DFT results

At the PBE+D3 level, Mg$_2$CdZnO$_4$ (Pm, No. 6) (remark: doubtful: it includes the strain energy of another functional's geometry) shows an enthalpy of formation of -1.9 eV/atom.
According to rSCAN, LaAlNb$_2$O$_8$ (Cm, No. 8) (remark: doubtful: it includes the strain energy of another functional's geometry) has an enthalpy of formation of -3.0 eV/atom.
At the optB88-vdW level, CaTi$_4$Se$_8$ (R$\bar{3}$m, No. 166) (remark: doubtful: it includes the strain energy of another functional's geometry) shows an enthalpy of formation of -1.3 eV/atom.
At the LDA level, GaAl$_2$BN$_4$ (Cm, No. 8) (remark: doubtful: it includes the strain energy of another functional's geometry) shows an enthalpy of formation of -1.4 eV/atom.
At the optB86b-vdW level, TaWC$_2$ (P4/mmm, No. 123) shows an enthalpy of formation of -0.2 eV/atom.
According to optB88-vdW, WMoS4 (P-6m2) has an enthalpy of formation of -1.1 eV/atom.
According to r²SCAN, Mg$_7$S$_6$Se (Imm2, No. 44) has an enthalpy of formation of -1.6 eV/atom.
At the GGA-PBE level, Sr2PbZrO6 (P4/mmm) (remark: doubtful: it includes the strain energy of another functional's geometry) shows an enthalpy of formation of -2.5 eV/atom.
According to GGA-PBEsol, Mn3Fe3Ga2 (C2/m) has an enthalpy of formation of 0.0 eV/atom.
At the PET-OMat-S (machine-learned potential) level, Hg3SSeTe (Imm2) shows an enthalpy of formation of 0.0 eV/atom.
At the LDA level, NaCuTe (P4/nmm, No. 129) shows an enthalpy of formation of -0.4 eV/atom.
According to r²SCAN, Fe4STe3 (Pmm2) (remark: doubtful: it includes the strain energy of another functional's geometry) has an enthalpy of formation of -0.1 eV/atom.
At the GGA-PBE level, Pb$_2$HfSnO$_6$ (Pmm2, No. 25) (remark: doubtful: it includes the strain energy of another functional's geometry) shows an enthalpy of formation of -1.9 eV/atom.
At the r²SCAN level, HfZr3O8 (C222) shows an enthalpy of formation of -3.8 eV/atom.
According to GGA-PBE, Pb13Si3 (P3m1) (remark: doubtful: it includes the strain energy of another functional's geometry) has an enthalpy of formation of 0.4 eV/atom.
At the GGA-PBEsol level, TaReSe$_4$ (P$\bar{6}$m2, No. 187) (remark: doubtful: it includes the strain energy of another functional's geometry) shows an enthalpy of formation of -0.5 eV/atom.
At the r2SCAN+rVV10 level, Pb2ZrTiO6 (P4mm) shows an enthalpy of formation of -2.7 eV/atom.
At the PET-MAD-S 1.6 (machine-learned potential) level, Zr$_7$Nb$_2$ (P$\bar{6}$m2, No. 187) shows an enthalpy of formation of 0.1 eV/atom.
At the LDA level, Co$_3$Fe (Pm$\bar{3}$m, No. 221) shows an enthalpy of formation of 0.0 eV/atom.
At the GGA-PBEsol level, a sheet of PdTaNbTe6 (remark: doubtful: it includes the strain energy of another functional's geometry) shows an enthalpy of formation of -0.2 eV/atom.
At the GGA-PBE level, Au$_3$Al$_2$GaTe$_6$ (Cm, No. 8) (remark: doubtful: it includes the strain energy of another functional's geometry) shows an enthalpy of formation of -0.2 eV/atom.
According to GGA-PBE, Pd$_4$GeSn (P$\bar{6}$m2, No. 187) (remark: doubtful: it includes the strain energy of another functional's geometry) has an enthalpy of formation of -0.3 eV/atom.
At the vdW-DF-C09 level, silicon(IV) oxide (SiO$_2$) (I4$_1$/amd, No. 141) (remark: doubtful: it includes the strain energy of another functional's geometry) shows an enthalpy of formation of -2.8 eV/atom. Experimentally, SiO2 (alpha, P3121) has a formation enthalpy of -910.94 kJ/mol, or -3.1471 eV/atom (298 K).
According to GGA-PBEsol, Y$_3$AlO$_6$ (Cm, No. 8) has an enthalpy of formation of -3.3 eV/atom.